{"compound": "bare RuAl(110)", "system": "surface Ru atom (bonded to 6 Al and 4 Ru, and to Si of the adsorbate; level with the adsorbate-free surface's top heavy atom) beside intact adsorbed Si(OEt)4, coverage 1.00 per nm²", "method": "RPBE ΔSCF on r2SCAN+rVV10 geometries", "remark": "its lab check passed, but had no case like this; at best metastable, as a reacted form is lower", "Ru 3d5/2 core-level shift with respect to the substrate line [eV]": 0.05}